{"compound": "4H-ZnS", "space_group": "P63mc", "system": "(10-10) surface, ending in ZnS over Zn2S2", "method": "r2SCAN meta-GGA", "ESS − EV (filled surface states) [eV]": 0.35, "isotropic part of the surface stress tensor (positive for tension) [N/m]": -0.1}
{"compound": "SrMnIrO6", "space_group": "P312", "system": "(0001) face, terminated by a half layer of Sr, with 3 O beneath", "method": "r²SCAN+U", "ESS − EV (filled surface states) [eV]": 0.14, "isotropic part of the surface stress tensor (positive for tension) [N/m]": -0.9}